LaZnPS [R-3m]; MACE-MPA-0 (machine-learned potential) (remark: without LO-TO splitting); ω_max(Γ) 296 cm^-1
Sc2NO [R-3m], neutral O vacancy, 28-atom cell; AM05; electronic density of states near the Fermi level (within about 0.4 eV) 0.276 states/eV per atom